First-principles data

cubic tin monophosphide (Fm-3m, cubic), in the unit cell of SnAs by AM05 => near-Fermi-level density of states (DOS, window half-width ≈ 0.2 eV) 0.349 states/eV per atom, ⟨vF⟩ 13.15 10⁵ m/s